First-principles data

B3LYP-D4/C-PCM with 12 explicit outer waters gives [MoO3(C2H3O2)(C2H4O2)]⁻(aq) (octahedral, singlet, ligand bound by 3 carboxyl O, protonated at carboxyl O; ligand, in any protonation state: acetate) a mean bond length from Mo to the ligand's carboxyl O of 2.305 Å, a mean bond length from Mo to oxo of 1.738 Å, a number of hydrogen bonds donated to the outer waters of 0.00 and a number of hydrogen bonds accepted from the outer waters of 7.